Simulation summary

r2SCAN meta-GGA run on D022 TaPd3 (I4/mmm, no. 139), under biaxial strain of +1% in the (110) plane finished: electronic DOS in a window of about ±0.2 eV centered on the Fermi energy = 0.343 states/eV per atom, average v_F = 5.527 10⁵ m/s, energy relative to the unstrained structure = 3.952 meV/atom, average of the two in-plane principal stresses (tension taken as positive) = 4.034 GPa